Calculated properties

crystal	space group	case	method	remark	result
tetragonal Mn₃CuAs₂	P4mm	uniaxial strain ∥ [110]: +3.6%	DFT (PBEsol)	-	magnetic moment 1.10 μB/atom
orthorhombic PtCu₄	Immm	-	EAM (force field)	doubtful: it relaxed to a cell whose proportions differ from the given one's by over 8%	volume 11.9 Å³/atom